First-principles data

crystal  functional  remark  log10 of the rate constant for desorption in s⁻¹ at 200 °C  log10 of the rate constant for desorption in s⁻¹ at 300 °C  log10 of the rate constant for desorption in s⁻¹ at 400 °C
CH3CCCCH/Mo(110)  detailed balance with unit sticking on rev-vdW-DF2  this method missed its lab check on binding energies  -41.1  -30.6  -23.3